DFT results

| crystal | system | method | remark | result |
|---|---|---|---|---|
| bond-breaking step C2H4* → CH2CH* + H* on oxygen-precovered molybdenum (110), 8.0 O nm⁻² | surface cell area 1.12 nm² | optB88-vdW//rev-vdW-DF2 | the same calculation in rev-vdW-DF2 missed its lab check on clean surfaces' barriers; the layer rearranges into a higher form than its reference, and a lower one may exist; any barrier to entering the layer is left out | transition-state energy referenced to the vapor-phase reactant -0.34 eV |
| reaction Ru(EtCp)(dmpd)* → Ru(EtCp)* + dmpd* on Ru(10-15) precovered with 11.8 H per nm² | 1.69 nm² cell, dmpd: 2,4-dimethylpentadienyl | RPBE//rev-vdW-DF2 | - | transition-state energy referenced to the vapor-phase reactant 0.57 eV; transition-state energy relative to that on the clean surface, both referenced to the gas phase 1.34 eV |